First-principles data

Task: estimate the r2SCAN+rVV10 on r2SCAN geometries result for one impact of a neutral 25 eV Ne atom on Br-Si(100)(2×1) with one Si-Br bond on each dimer atom (0° incidence (along the normal), aimed 0.1 Å from the top Si atom, passing an Br 2.1 Å above the top at 0.77 Å and an Si at the top at 0.10 Å, slab temperature 0 K) (remark: not checked against measurements; one trajectory, not a mean).
Answer: net energy change of the relaxed slab plus any departed species at rest, relative to the pristine slab and the free projectile 3.02 eV